Simulation summary

amorphous indium gallium zinc oxide with an atomic ratio of In:Ga:Zn = 1:4:1, O atom (neighbours In at 2.01 Å (which has 5 O), In at 2.05 Å (5 O), In at 2.25 Å (5 O); 2.59 Å from the defect) at an O vacancy (charge +1; the missing O was bonded to 3 In and 1 Ga; nearest metals Ga at 1.9 Å, In at 2.3 Å, In at 2.6 Å, In at 2.6 Å and Ga at 3.2 Å)
functional: r²SCAN
remark: a learned potential made the glass; this form is never the stable one in HSE06
s-orbital spin population in the atom's PAW sphere: 0.005 electrons
atomic p spin population (PAW sphere): 0.055 electrons

gas-phase reaction CH2CHCHCCCH2 → CH2CHCCCCH + H2
functional: PBE0-D3(BJ)
remark: not checked against measurements
molar reaction enthalpy at 298 K: 170.7 kJ/mol
entropy change of the reaction at 298 K and 1 bar: 124 J/(mol K)

2H-WSe2 (space group P63/mmc), interstitial As
functional: r2SCAN+rVV10 with HSE06 band edges
remark: a charge may not be stable; a lower state may be missing
(2+/0) transition level above the valence band: 0.23 eV
(2+/0) transition level below the conduction band: 1.27 eV

isolated Pt atom on suspended defect-free single-layer h-BN, strained 4% biaxially in tension
functional: rev-vdW-DF2 on r2SCAN+rVV10 geometries
remark: the same calculation in r2SCAN+rVV10 missed its lab check
binding energy at the most stable site, relative to the free atom (positive = bound): 2.06 eV
energy at the penetration transition state, referenced to the free atom: 2.67 eV

gas-phase dissociation Ir(MeCp)(CO)2⁺ → Ir(MeCp)(CO) + CO⁺
functional: ωB97M-V//ωB97X-D3(BJ)
remark: not checked against measurements; a ground state's spin is unsure
dissociation energy at 0 K: 9.84 eV

fcc Cu(111) / D019 Al3Y(0001) junction, stack given from the bottom upwards, 19:3 matched surface cells, coherency strain up to 0.5%, azimuthal misorientation 7° between successive crystals' close-packed rows
functional: r²SCAN
remark: this method missed its lab check; an idealized interface
interfacial work of adhesion, Al3Y overlayer on Cu: 2.58 J/m²

a-InGaZnO4 cooled at a rate of 270 × 10¹² K/s, O atom (bonded to 1 In, 1 Ga and 1 Zn; to 1 In, 1 Ga and 2 Zn without the defect; 2.86 Å from the defect) at an O vacancy (charge 0; the missing O was bonded to 1 In and 2 Zn; nearest metals Zn at 1.4 Å, In at 1.7 Å, Zn at 1.8 Å, In at 3.2 Å and Zn at 3.5 Å)
functional: LAK on r2SCAN geometries
remark: such values missed their lab check; a learned potential made the glass; the structure isn't a minimum in HSE06; the sign means little, as η is near 1
oxygen-17 quadrupolar coupling C_Q: -4.82 MHz

α-cristobalite SiO2(101) surface with 4.9 single silanol groups per nm², C atom (in C8H23HfN4; bonded to 3 H and C; one of 2 alike) of the adsorbed product of the step O-Hf(NEtMe)3* + Me2NNH2 → O-Hf(NEtMe)2(NHNMe2)* + HNEtMe (earlier: Hf(NEtMe)4 binds at O-H and loses NEtMe as HNEtMe), surface coverage 0.61 nm⁻²
functional: HSE06 ΔSCF on r2SCAN+rVV10 geometries
remark: its lab check passed, but had no case like this; the product may have lower forms
C 1s binding energy (referenced to the vacuum level of the adsorbate-free surface, calibrated to one measured line): 289.68 eV

bare W(110) surface, reaction MoF6 → MoF5* + F* at a full inhibitor layer of aniline (bound by aniline → C6H6N* + ½ H2; 2.0 per nm²), A = 1.48 nm², P = 10 Pa
functional: transition-state theory on rev-vdW-DF2//r2SCAN+rVV10
remark: not checked against measurements; an unconfirmed saddle; other bonds change too; with estimated vibrations
log10 of the reverse rate constant in s⁻¹ at 400 °C: 5.5

antimony adatom on a single layer of InSe in vacuum, with no substrate
functional: rev-vdW-DF2
remark: the same atoms are lower as another defect; such values missed their lab check
(0/1-) acceptor level above the valence band: 0.81 eV
(0/1-) acceptor level below the conduction band: 0.65 eV
vacuum-referenced (0/-1) charge transition level: -5.34 eV

Ir(111)-(2×2) with 0.25 ML of O in fcc sites, O atom (bonded to C; one of 6 alike) of intact adsorbed dicobalt hexacarbonyl tert-butylacetylene, surface coverage 0.98 nm⁻²
functional: PBEsol ΔSCF on r2SCAN+rVV10 geometries
remark: its lab check passed, but had no case like this; at best metastable, as a reacted form is lower; a charge-transfer final state, so the main line may lie higher
binding energy of the O 1s photoemission line (zero at the Fermi level, calibrated using one measured line): 533.22 eV

SiCH2CHCH2(ads) → CH2CHCH2(ads) + Si(ads) on Ni-terminated δ-Ni2Si(100) (axes b < a < c)
functional: r2SCAN+rVV10//rev-vdW-DF2
remark: not checked against measurements; the surface itself rearranges
reaction energy with each species adsorbed separately: 0.31 eV